r2SCAN+rVV10 gives tetrakis(tert-butoxo)hafnium adsorbed on bare molybdenum(110) (surface cell area 1.54 nm²) a shortest hafnium–molybdenum distance, from the molecule to the surface of 2.77 Å, a shortest oxygen–molybdenum distance, from the molecule to the surface of 2.14 Å, a maximum fractional increase in the molecule's Hf-O bond length upon adsorption of 13 % and an adsorbate net charge from Bader analysis of -0.78 e. r2SCAN gives wurtzite ZnO with Mn on 8.33% of the cation sites (stress-free, one quasi-random Zn44Mn4O48 cell) (remark: the same calculation in HSE06 missed its lab check) a calculated bandgap (counting any defect levels) of 0.12 eV. HSE06 predicts that Zn on Hf's site near the interface of amorphous HfO2 on amorphous InGaZn4O7 (1.0 Å into the amorphous HfO2 from interface 1, at a site bonded to 5 O) (remark: one site in one model; this method missed its lab check) has a spacing of the (q/q−1) and (q+1/q) charge transition levels, U_eff = ε(q/q−1) − ε(q+1/q), at q = +1 of -0.26 eV, a spacing of the (q/q−1) and (q+1/q) charge transition levels, U_eff = ε(q/q−1) − ε(q+1/q), at q = 0 of 0.69 eV and a spacing of the (q/q−1) and (q+1/q) charge transition levels, U_eff = ε(q/q−1) − ε(q+1/q), at q = -1 of -0.44 eV. binary-encounter-Bethe (BEB) theory on Hartree-Fock orbitals with an ωB97M-V threshold predicts that gaseous ZnF(OH) (name: fluoro(hydroxo)zinc) (remark: not checked against measurements) has a total EI cross section (12 eV) of 0.0192 Å², a total EI cross section (15 eV) of 0.257 Å², a total EI cross section (20 eV) of 1.09 Å², a total EI cross section (30 eV) of 2.64 Å², a total EI cross section (50 eV) of 4.34 Å² and a total EI cross section (70 eV) of 5.07 Å². DLPNO-CCSD(T)/CBS//B3LYP-D4 plus ωB97M-V/SMD solvation gives the aqueous cleavage of the Si-N bond of SiCl(OH)2-NHSiH3 (a cluster model of nitride with leftover Cl) by OH⁻ (1 M etchant, 3 more waters treated explicitly, associative channel) (remark: this method missed its lab check) a Gibbs free energy of the reactant complex relative to the separated reactants at 25 °C of -20.7 kJ mol⁻¹, a G(TS1) − G(separated reactants) for Si–O bond formation with H transfer at 25 °C of 39.3 kJ mol⁻¹, a ΔG of the adduct intermediate with respect to the separate reactants at 25 °C of -31.0 kJ mol⁻¹, a ΔG(separated reactants → TS2) for Si–N bond cleavage with 2 transfers of H at 25 °C of 47.0 kJ mol⁻¹ and a relative Gibbs energy of the post-reaction complex (25 °C, separated reactants as zero) of -49.7 kJ mol⁻¹. r2SCAN gives interstitial O in amorphous In-Zn oxide (In:Zn = 1:3) (at a site where it rests at charge 0 as a peroxide ion, with O bonded to Zn at 1.94 Å, Zn at 2.08 Å, Zn at 2.15 Å, and O bonded to Zn at 1.99 Å, Zn at 2.14 Å, Zn at 2.29 Å) (remark: a learned potential made the glass; not checked against measurements, and a related check on crystals missed; one site in one model; includes a lasting rearrangement of the glass) an E(2-/0) - E_VBM of 0.57 eV. transition-state theory on r2SCAN+rVV10 predicts that the reaction Si2H6(g) → Si2H5* + H* (dissociative adsorption) at the two atoms of one dimer (bare Si and bare Si) on clean Si(001)-2x1, one subsurface Sn just under the site (2.36 nm² supercell) (remark: this method missed its lab check on barriers) has a log10[k(800 °C)/s⁻¹], starting from the adsorbed state of 11.4 and a log10[k(1000 °C)/s⁻¹], starting from the adsorbed state of 11.6. r2SCAN + transition-state theory predicts that an O vacancy in amorphous In-Ga-Zn oxide (In:Ga:Zn = 1:3:2) (168-atom sample no. 1) (remark: a learned potential made the glass; not checked against measurements; corrected for the glass's own relaxation) has an Arrhenius activation energy of the defect diffusivity (q = +2, 100–400 °C) of 1.45 eV and a log10 D_0 (cm²/s), q = +2, 100–400 °C of -1.7.